| Crystal | Symmetry | Case | Method | Remark | Surface energy per unit area [J m⁻²] |
|---|---|---|---|---|---|
| caesium tungstate (Cs2WO4) | Pnma | (001)-oriented surface | r²SCAN+rVV10 | - | 0.3 |
| NaGe10MoTe8Se4 | P3m1 | (10-12) surface | r²SCAN+rVV10 | - | 0.4 |
| BiSnMn3 | R-3m | (0001)-oriented surface | r²SCAN | - | 0.4 |
| BaZnC2N4 | I-42d | (001)-oriented surface | r²SCAN | - | 0.8 |
| Ba3SiO | R-3c | (10-14)-oriented surface | r²SCAN+rVV10 | - | 0.6 |
| PtMg2Si | P63/mmc | (0001)-oriented surface | r²SCAN | - | 0.9 |
| Rh2Ni | Immm | (001)-oriented surface | r²SCAN | - | 2.4 |
| Sc4SiTe3 | P2/c | (10-1)-oriented surface | r²SCAN | - | 0.5 |
| SbAsO3 | P21/c | (110) surface | r²SCAN+rVV10 | perhaps lowered by a distortion | 0.3 |
| AlPt5Ta | P4/mmm | (111)-oriented surface | r²SCAN | - | 2.1 |
| PdRb2Cs2Te2Cl2 | Cmmm | (010)-oriented surface | r²SCAN+rVV10 | - | 0.4 |
| Ni2RhGe3 | Cmmm | (010) surface, no spin | r²SCAN | - | 1.4 |
| ScRbO2 | I-42d | (101)-oriented surface | r²SCAN | perhaps lowered by a distortion | 0.9 |
| YLaO2F2 | R3m | (01-12)-oriented surface | r²SCAN | - | 0.7 |
| CuLuCaS3 | Pnma | (001)-oriented surface | r²SCAN | - | 0.7 |
| Nb2N3 | P-4m2 | (101)-oriented surface | PBEsol | - | 1.9 |